{"compound": "MgB4", "space_group": "Pnma", "method": "r²SCAN", "(∂Eg/∂T)_V at 300 K [meV/K]": -0.16, "electron-phonon zero-point renormalization of the band gap (fixed lattice) [meV]": -88, "phonon-induced band gap shift at 300 K (fixed lattice, including zero-point motion) [meV]": -113}